Calculated properties

## hexagonal Sc3PtZn3Si2(10-10) surface [P-62m, No. 189], 22.5 Å film
DFT-LDA results
WF: 3.22 eV

## cubic CrIr3(311) surface [Pm-3m, No. 221], 5.7 Å film
GGA-PBEsol results
WF: 4.84 eV

## tetragonal ZrAg4(110) surface [I4/m, No. 87], 13.9 Å film
v2-sregTM results
WF: 4.48 eV

## monoclinic Pd3Au4Cu(010) surface [C2/m, No. 12], 10.0 Å film
r²SCAN+SOC results
WF: 5.19 eV